First-principles data

Cd2PtAg [P4/mmm] by optB88-vdW -> energy of formation -0.18 eV/atom